{"compound": "ScCu2InO4", "space_group": "R-3m", "system": "neutral native oxygen interstitial, vs. pure elements, 32 atoms/cell", "method": "PBEsol", "E_form [eV]": -0.49}
{"compound": "Rb3KCl8", "space_group": "P1", "method": "GW (G0W0 from r²SCAN)", "computed band gap E_g [eV]": 5.35}
{"compound": "InGa6AlSb8", "space_group": "P1", "system": "neutral antimony vacancy (site 3 of 8), vs. pure elements, 32 atoms/cell", "method": "r2SCAN", "E_form [eV]": 3.05}
{"compound": "Ti3Cu", "space_group": "P4/mmm", "method": "r2SCAN", "unit-cell parameter a [angstrom]": 2.886, "lattice parameter c [angstrom]": 7.531, "ρ [g/cc]": 5.482, "average nearest-neighbour interatomic distance [angstrom]": 2.735, "minimum interatomic distance [angstrom]": 2.692, "experimental value": "a = 4.127, c = 3.588 Å (tetragonal)"}
{"compound": "Ta2Pd4AgHg2", "space_group": "C2/m", "method": "PBEsol", "average distance from Hg to its 12 nearest neighbors [angstrom]": 2.934, "average distance from Ag to its 12 nearest neighbors [angstrom]": 2.789}
{"compound": "Y4GeBiTe2", "space_group": "P2/m", "method": "LDA", "DOS within ~0.4 eV of E_F [states/eV per atom]": 0.311}
{"compound": "La2PdAs2", "space_group": "P63/mmc", "system": "Pt substituting for Pd, 1 in 6", "method": "HSE06", "DOS within ~0.4 eV of E_F [states/eV per atom]": 0.148}
{"compound": "LuF3", "space_group": "Pm-3m", "system": "Hf substituting for Lu, 1 in 8", "method": "r2SCAN", "remark": "doubtful: differences from other cells or methods may come from unequal k-meshes, smearings or other settings", "maximum site-projected spin moment [μB]": 0.334}